## K2HgSiS4 (I-42m, #121)
DFT-r2SCAN results
conduction-band effective mass: 0.27 m₀

## FeMnO3 (R-3)
DFT-HSE06 results
enthalpy of formation: -1.71 eV per atom

## VMoAs2 (P-3m1, #164)
optB88-vdW results
near-Fermi-level density of states (DOS, window half-width ≈ 0.2 eV): 0.629 states/eV per atom
mean carrier speed at the Fermi energy: 3.053 10⁵ m/s

## ZrTa5 (P2/m, #10)
DFT-PBEsol results
near-Fermi-level density of states (DOS, window half-width ≈ 0.4 eV): 1.393 states/eV per atom
highest zone-center phonon frequency of the computed cell: 182.6 1/cm